Computed values

Within r2SCAN ΔSCF on r2SCAN+rVV10 geometries, a C atom (in a molecule with no bond to the surface; bonded to 3 H and Si; one of 3 alike) of intact adsorbed SiMe3(NMe2) on (101) surface of α-cristobalite SiO2 with a single-silanol density of 4.9 nm⁻² (at a coverage of 0.61/nm²) (remark: not checked against measurements) is found to have a ΔEB(C 1s) relative to C bound to one Si and 3 H in gaseous (CH3)3SiN(CH3)2 of 0.06 eV, a C 1s core-electron binding-energy shift excluding final-state relaxation, relative to C coordinated by 3 H and Si in gas-phase SiMe₃(NMe₂) of 0.71 eV and a final-state term of ΔEB(C 1s) relative to C bonded to 3 H and Si in gaseous (CH3)3SiN(CH3)2 of -0.65 eV. Within r2SCAN ΔSCF on r2SCAN+rVV10 geometries, a C atom (bonded to 2 H, C and Ru) of intact adsorbed (2,4-dimethylpentadienyl)(ethylcyclopentadienyl)ruthenium on (2×2)-O/Ru(0001) (0.25 ML, hcp hollow) (at a coverage of 0.99/nm²) (remark: not checked against measurements) is found to have a core-level C 1s binding-energy shift (relative to C bonded to 2 H, C and Ru in gaseous Ru(EtCp)(dmpd), after adding the adsorbate-free surface's work function) of 0.08 eV, an initial-state part of the C 1s shift (relative to C bonded to 2 H, C and Ru in gaseous Ru(EtCp)(dmpd), after adding the adsorbate-free surface's work function) of 1.93 eV and a final-state (screening) part of the C 1s shift (relative to C bonded to 2 H, C and Ru in gaseous Ru(EtCp)(dmpd), after adding the adsorbate-free surface's work function) of -1.85 eV. Within HSE06 ΔSCF on r2SCAN+rVV10 geometries, a C atom (bonded to H and 2 C, and to Hf of the surface) of intact adsorbed MgCp2 on hydroxylated monoclinic HfO2(-111), with 2.3 terminal OH and 2.3 bridging OH per nm² (coverage 0.76 per nm²) (remark: not checked against measurements; partly dissociated, with a bond stretched by over 18%) is found to have a shift in carbon 1s binding energy from that of carbon bonded to H, 2 C and Mg in gaseous bis(cyclopentadienyl)magnesium of -1.52 eV. A C atom (in C3H7Cl2Si; bonded to 2 H and 2 C) of the adsorbed product of the step O-H* + Si(nPr)Cl3 → O-Si(nPr)Cl2* + HCl on hydroxylated α-Al2O3(0001), with 15.3 bridging OH per nm² (coverage 0.73 per nm²) was studied in PBEsol ΔSCF on r2SCAN+rVV10 geometries (remark: not checked against measurements; the product may have lower forms), where its core-level C 1s binding-energy shift (relative to C bonded to 2 H and 2 C in gaseous Si(nPr)Cl3) equals -2.12 eV. A C atom (bonded to H and 2 C, and to 3 Mo of the surface; one of 2 alike) of intact adsorbed RuCp2 on clean Mo(110) surface (at a coverage of 0.89/nm²) was studied in PBEsol ΔSCF on r2SCAN+rVV10 geometries (remark: not checked against measurements; partly dissociated, with a bond stretched by over 18%), where its binding-energy shift ΔEB of the C 1s level from that of C bound to H, 2 C and Ru in gaseous Cp2Ru after addition of the adsorbate-free surface's work function φ equals -0.73 eV. A C atom (bonded to 3 H and S) of intact adsorbed MeSH on clean Ir(111) surface (at a coverage of 0.98/nm²) was studied in RPBE ΔSCF on r2SCAN+rVV10 geometries (remark: not checked against measurements), where its core-level C 1s binding-energy shift (relative to C bonded to 3 H and S in gaseous MeSH, after adding the adsorbate-free surface's work function) equals -1.37 eV. Within RPBE ΔSCF on r2SCAN+rVV10 geometries, a C atom (bonded to 3 H and C) of intact adsorbed BuSH on bare RuAl(110) surface (at a coverage of 1.00/nm²) (remark: not checked against measurements; at best metastable, as a reacted form is lower) is found to have a core-level C 1s binding-energy shift (relative to C bonded to 3 H and C in gaseous BuSH, after adding the adsorbate-free surface's work function) of -1.49 eV. Within HSE06 ΔSCF on r2SCAN+rVV10 geometries, a C atom (in C4F5; bonded to 2 F and C; 3.4 Å above the adsorbate-free surface's top heavy atom) of reacted hexafluorobutadiene (split into C4F5 (on Si) and F (on Si)) on Si(100)-(2×1) with two H atoms per dimer, one at each end (at a coverage of 0.85/nm²) (remark: not checked against measurements; other products may be lower; less sure, as electrons probably drifted into a level that the hole pulls down) is found to have a C 1s binding energy shift relative to C bonded to 2 F and C in gas-phase C4F6 of -2.37 eV. A C atom (bonded to 3 H and N; one of 8 alike) of intact adsorbed Zr(NMe2)4 on bare a-InGaZnO4 surface (at a coverage of 0.86/nm²) was studied in r2SCAN ΔSCF on r2SCAN+rVV10 geometries (remark: not checked against measurements; one small patch, and a learned potential made the glass; partly dissociated, with a bond stretched by over 18%), where its C 1s binding energy shift with respect to C bound to 3 H and one N in gas-phase TDMAZr equals 0.29 eV, its C 1s core-level shift excluding final-state screening (vs. C coordinated to 3 H and one N in Zr(NMe2)4 gas) equals 1.39 eV and its final-state (screening) part of the C 1s shift (relative to C bonded to 3 H and N in gaseous Zr(NMe2)4) equals -1.10 eV. A C atom (in C4H12NSi; bonded to N and 3 C) of the adsorbed product of the step N-H* + SiH2(NHtBu)2 → N-SiH2(NHtBu)* + tBuNH2 on β-Si3N4(0001) (6.0 NH2/nm², 6.0 NH/nm²) (at a coverage of 0.67/nm²) was studied in r2SCAN ΔSCF on r2SCAN+rVV10 geometries (remark: not checked against measurements; the product may have lower forms), where its core-level C 1s binding-energy shift (relative to C bonded to N and 3 C in gaseous SiH2(NHtBu)2) equals -0.87 eV, its initial-state part of the C 1s shift (relative to C bonded to N and 3 C in gaseous SiH2(NHtBu)2) equals -0.16 eV and its final-state (screening) part of the C 1s shift (relative to C bonded to N and 3 C in gaseous SiH2(NHtBu)2) equals -0.71 eV. A substitutional F impurity at the C site in 4H-SiC (4H polytype, charge -1, on the C site with 4 Si at 1.88 to 1.90 Å, atom: C with 4 Si at 1.85 to 1.89 Å, 2.6 Å from the defect) was studied in PBEsol ΔSCF on r2SCAN geometries (remark: such values missed their lab check), where its C 1s BE shift referenced to the same crystallographic site in the pristine host equals -0.48 eV and its ΔEB(C 1s) relative to the perfect-crystal C site average equals -0.45 eV. A C atom (in C2H6N; bonded to 3 H and N; one of 2 alike) of the adsorbed product of the step SiMe2(NMe2)2 → SiMe2(NMe2)* + NMe2* on bare TiN(100) surface (at a coverage of 0.86/nm²) was studied in r2SCAN ΔSCF on r2SCAN+rVV10 geometries (remark: not checked against measurements; the product may have lower forms; the hole is probably overscreened in this small cell), where its EB(C 1s) + Φ(adsorbate-free surface) − EB(C 1s, C bonded to 3 H and N in SiMe2(NMe2)2 gas) equals -2.15 eV and its final-state (screening) part of the C 1s shift (relative to C bonded to 3 H and N in gaseous SiMe2(NMe2)2, after adding the adsorbate-free surface's work function) equals -2.06 eV.